* LaPtGa2Ge [I4mm]: DFT (r2SCAN) (ρλ)_max (worst transport axis) 21.8 ×10⁻¹⁶ Ω m²
* tetragonal V<sub>5</sub>Fe<sub>4</sub>Ru [#123]: DFT (r2SCAN) (ρλ)_max (worst transport axis) 10.8 ×10⁻¹⁶ Ω m², transport spin polarization 8 %
* hexagonal La<sub>2</sub>Pt<sub>3</sub>Ga<sub>6</sub> [#189]: DFT (r2SCAN) (ρλ)_max (worst transport axis) 25.8 ×10⁻¹⁶ Ω m²
* orthorhombic Ca<sub>3</sub>Pd<sub>6</sub>Bi<sub>5</sub> [#71]: DFT (r2SCAN) (ρλ)_max (worst transport axis) 26.7 ×10⁻¹⁶ Ω m²